Calculated properties

When the reaction AlMe3 → AlMe2* + Me* (AlMe3 = trimethylaluminium) at a full inhibitor layer of acetic acid (bound by AcOH + OH* → C2H3O2* + H2O; 5.4 per nm²), less one molecule per cell, on amorphous Al2O3 surface with an OH density of 7.2 nm⁻² (1.11 nm² surface unit cell, gas-phase pressure of 10 Pa) is calculated with transition-state theory on rev-vdW-DF2//r2SCAN+rVV10 (remark: not checked against measurements; from a constrained structure, not a true saddle; one patch of a glass that a learned potential made; other bonds change too; the product can fall back, so it assumes a further step that takes 1 s; the reference layer relaxed to a lower form; the slab has a lower form; with estimated vibrations), the log10 of the net rate per site in s⁻¹, ignoring competing reactions (150 °C) is -22.0, the log10 of the net rate per site in s⁻¹, ignoring competing reactions (250 °C) is -20.7 and the log10 of the net rate per site in s⁻¹, ignoring competing reactions (350 °C) is -19.8.